Computed values

According to r2SCAN+U, ZrV3O9 (P2_1) has a V/N of 13.4 A^3/atom.
At the r2SCAN meta-GGA level, K2Al2As2O7 (P-3m1) shows a V/N of 16.3 A^3/atom.